r²SCAN predicts that a neutral Sc vacancy (14-fold site) in Sc3Rh7P4 in C2/m (28-atom supercell) has a mean outward shift of the defect site's first shell of neighbours of -0.016 Å and a largest shift of a host atom of 0.087 Å.
r²SCAN+rVV10 gives VMnIr2 in P4/mmm (remark: doubtful) a density of states within about 0.4 eV of the Fermi level of 0.813 states/eV per atom, a spin polarisation near the Fermi level of -37.13 % and a largest spin moment on one atom of 3.207 μB.